{"formula": "amorphous Si92Mg8 oxide", "xc": "r2SCAN+rVV10", "remark": "a learned potential made the glass; the cells have voids", "material density [g/cc]": 2.29}
{"formula": "amorphous Si-N-O (33 at.% N and 9 at.% O, balance Si, ρ = 2.595 g/cm³)", "xc": "r2SCAN+rVV10", "remark": "a learned potential made the glass; this method failed its lab check; its conductivities tend to be low", "Allen-Feldman thermal conductivity at 100 K [W/m·K]": 0.417, "Allen-Feldman thermal conductivity at 150 K [W/m·K]": 0.616, "Allen-Feldman thermal conductivity at 200 K [W/m·K]": 0.751, "Allen-Feldman thermal conductivity at 250 K [W/m·K]": 0.843, "Allen-Feldman thermal conductivity at 400 K [W/m·K]": 0.984, "Allen-Feldman thermal conductivity at 500 K [W/m·K]": 1.03}
{"formula": "amorphous ITZO (Sn:In:Zn = 42:37:21)", "xc": "r2SCAN+rVV10", "remark": "a learned potential made the glass; this method failed its lab check; its conductivities tend to be low", "Allen-Feldman thermal conductivity at 100 K [W/m·K]": 0.449, "Allen-Feldman thermal conductivity at 150 K [W/m·K]": 0.586, "Allen-Feldman thermal conductivity at 200 K [W/m·K]": 0.681, "Allen-Feldman thermal conductivity at 250 K [W/m·K]": 0.746, "Allen-Feldman thermal conductivity at 400 K [W/m·K]": 0.846, "Allen-Feldman thermal conductivity at 500 K [W/m·K]": 0.876}
{"formula": "amorphous Ga₂O₃", "case": "chlorine at an interstitial site, mean over sites", "xc": "HSE06", "remark": "this method missed its lab check; a learned potential made the glass", "E_t − E_V, vertical transition 0 → -1 [eV]": 3.21, "vertical trap depth below the conduction band edge for q = 0 → -1 [eV]": 0.54}
{"formula": "amorphous Hf47Al25Zr16Ta12 oxide", "xc": "r2SCAN+rVV10", "remark": "a learned potential made the glass", "material density [g/cc]": 7.457, "elastic modulus (E) [GPa]": 144.209, "avg. CN of cations": 5.965, "average nearest-neighbor bond length [Å]": 2.042, "formation energy per atom [eV/atom]": -3.504}
{"formula": "amorphous Si₃₄.₁Ba₈.₅O₁₈.₃N₃₉", "xc": "r2SCAN with HSE06's shift", "remark": "a learned potential made the glass", "computed Tauc band gap [eV]": 4.389, "index of refraction at 633 nm": 1.880}
{"formula": "amorphous La78Ta14Zr8 oxide", "xc": "r2SCAN+rVV10", "remark": "a learned potential made the glass; this method failed its lab check; its conductivities tend to be low", "Allen-Feldman thermal conductivity at 600 K [W/m·K]": 0.795}
{"formula": "amorphous (Ge₀.₈₇Si₀.₁₃)O₂", "xc": "r2SCAN+rVV10", "remark": "a learned potential made the glass", "constant-volume specific heat (harmonic approximation, 100 K) [kJ/(kg K)]": 0.227, "constant-volume specific heat (harmonic approximation, 150 K) [kJ/(kg K)]": 0.327, "constant-volume specific heat (harmonic approximation, 200 K) [kJ/(kg K)]": 0.405, "constant-volume specific heat (harmonic approximation, 250 K) [kJ/(kg K)]": 0.468, "constant-volume specific heat (harmonic approximation, 300 K) [kJ/(kg K)]": 0.519, "constant-volume specific heat (harmonic approximation, 400 K) [kJ/(kg K)]": 0.592}
{"formula": "amorphous hafnium silicon aluminum oxide (Hf₀.₆Si₀.₂₁Al₀.₁₉O₁.₉₀₅)", "xc": "r2SCAN+rVV10", "remark": "a learned potential made the glass; this method failed its lab check; its conductivities tend to be low", "Allen-Feldman thermal conductivity at 600 K [W/m·K]": 0.875}
{"formula": "amorphous Zr-Cu-Mo-N (27 at.% Cu, 26 at.% Mo and 16 at.% N, balance Zr)", "xc": "r2SCAN", "remark": "a learned potential made the glass; this method failed its lab check", "κ_e + κ_L at 600 K [W/m·K]": 8.51}
{"formula": "amorphous Al63Sc23Si14 oxynitride with 50% N", "xc": "r2SCAN+rVV10", "remark": "a learned potential made the glass", "average Born effective charge of Al [e]": 2.69, "average Born effective charge of N [e]": -2.49, "average Born effective charge of O [e]": -2.17, "average Born effective charge of Sc [e]": 3.49, "average Born effective charge of Si [e]": 3.10}
{"formula": "amorphous Si₃₀.₂La₉.₅O₃₁.₃N₂₈.₉", "xc": "r2SCAN+rVV10", "remark": "a learned potential made the glass", "constant-volume specific heat (harmonic approximation, 100 K) [kJ/(kg K)]": 0.182, "constant-volume specific heat (harmonic approximation, 150 K) [kJ/(kg K)]": 0.284, "constant-volume specific heat (harmonic approximation, 200 K) [kJ/(kg K)]": 0.372, "constant-volume specific heat (harmonic approximation, 250 K) [kJ/(kg K)]": 0.445, "constant-volume specific heat (harmonic approximation, 300 K) [kJ/(kg K)]": 0.506, "constant-volume specific heat (harmonic approximation, 400 K) [kJ/(kg K)]": 0.596}